Computed values

HSE06 on r2SCAN geometries gives a Ga atom (bonded to 5 O at 1.89 to 2.03 Å) in amorphous GaZnO_x (Ga/Zn = 2/1) (defect-free, melt-quenched sample 3) (remark: such values missed their lab check; a learned potential made the glass) a C_Q (e²qQ/h) of ⁷¹Ga of -18.0 MHz. HSE06 on r2SCAN geometries gives a Ga atom (bonded to 4 O; 3.30 Å from the defect) at an O vacancy holding two H (charge +2; as one H on metal and a hydroxyl; the missing O was bonded to 2 Ga and 1 Zn; nearest metals Ga at 1.8 Å, Ga at 2.1 Å, Zn at 2.5 Å, Ga at 2.9 Å and Ga at 3.1 Å) in amorphous GaZnO_x (Ga/Zn = 5/1) (remark: such values missed their lab check; a learned potential made the glass; the sign means little, as η is near 1) a C_Q (e²qQ/h) of ⁷¹Ga of 20.5 MHz. r2SCAN predicts that a Ga atom (bonded to 4 O; 2.38 Å from the defect) at an O vacancy (charge +2; the missing O was bonded to 3 Ga; nearest metals Ga at 2.1 Å, Ga at 2.4 Å, Ga at 3.0 Å, Ga at 3.1 Å and Ga at 3.6 Å) in amorphous In-Ga oxide (In:Ga = 1:5) (remark: such values missed their lab check; a learned potential made the glass; includes a lasting rearrangement of the glass) has a C_Q (e²qQ/h) of ⁷¹Ga of -23.0 MHz and a η_Q of 0.56. HSE06 on r2SCAN geometries gives a Ga atom (bonded to 5 O; 3.84 Å from the defect) at interstitial H (charge +1; as a hydroxyl; nearest metals Ga at 2.4 Å, Ga at 2.4 Å, Ga at 2.8 Å, Ga at 3.0 Å and Ga at 3.3 Å) in amorphous Ga2O3 (remark: such values missed their lab check; a learned potential made the glass) a C_Q (e²qQ/h) of ⁷¹Ga of -27.8 MHz.